compound  space group  system  method  calculated direct gap Eg,dir [eV]
RuPSe  P2_1/c  under biaxial strain of +2.25% in the (001) plane  DFT (PBEsol)  0.811
InBaAs  P3m1  with the lattice vectors of BaInSb  hybrid DFT (HSE06)  1.052